crystal; space group; system; functional; remark; result
Hf3 Ni6 Zr1; Cm, no. 8; -; N12; -; "electronic density of states near the Fermi level (within about 0.4 eV) 0.939 states/eV per atom; mixing enthalpy with respect to Cmce Zr2Ni3 and Cmce Hf2Ni3 -0.164 meV per atom"
Hf2 Pt2 Se5 Te3; Pm, no. 6; -; HSE06+D3(BJ); doubtful: the average over energy may be far from the value at the Fermi level itself, and can even change the other way; electronic density of states near the Fermi level (within about 0.4 eV) 0.102 states/eV per atom
Ca3 Ga3 Ge1 Pd2(10-10); P-62m, no. 189; thickness t = 18.8 Å; HSE06; -; theoretical energy gap 0.00 eV
Ag1 Cu2 Ni1; I4/mmm, no. 139; -; HSE06; -; theoretical energy gap 0.00 eV
HPbOI; Pnma; (010) surface, 10.4 Å film; r²SCAN; -; E_vac − E_CBM 2.35 eV
Al1 C1 Cr2; R-3m, no. 166; Al-site Sn, 1 in every 7 substituted; PBEsol+DMFT; -; "maximum long-time d-shell magnetic moment in the paramagnetic phase 0.523 Bohr magnetons; instantaneous d-shell moment (maximum over sites) 1.973 Bohr magnetons"
SnAsTe3; R3m; -; rVV10; -; electronic density of states near the Fermi level (within about 0.2 eV) 0.560 states/eV per atom
Mg2 Se1 Te1(110); P4/mmm, no. 123; thickness t = 14.3 Å; r²SCAN; -; theoretical energy gap 1.62 eV